Simulation summary

Within r2SCAN meta-GGA, a Zn atom (bonded to 4 O; 3.69 Å from the defect) at an O vacancy holding two H (charge 0; as two H on metals; the missing O was bonded to 4 In; nearest metals In at 2.1 Å, In at 2.3 Å, In at 2.3 Å, In at 2.5 Å and Zn at 3.5 Å) in low-density amorphous InGaZnO4 (5.53 g/cm³) (remark: not checked against measurements; a learned potential made the glass; the structure isn't a minimum in HSE06; with the core hole its sign may differ) is found to have an initial-state ΔBE(Zn 1s) vs. the Zn mean in the defect-free film of -0.16 eV and an initial-state Zn 1s core-level binding energy shift relative to the same atom in the defect-free structure of -0.08 eV.